{"formula": "HfO2", "sg": "Pca21", "case": "In atom occupying a Hf lattice site (In_{Hf}), charge -2, spin 1/2, about C1 symmetry, nucleus: Hf with 7 O at 2.03 to 2.29 Å, 3.67 Å from the atom with the most spin", "xc": "r2SCAN on HSE06 geometries", "remark": "this charge is never the stable one; the electron may be partly the host's own; the isotropic part lacks core polarization", "A_iso(¹⁷⁷Hf) [MHz]": 5.64, "¹⁷⁷Hf dipolar HFC A_dip (A∥ = A_iso + 2A_dip) [MHz]": -0.34}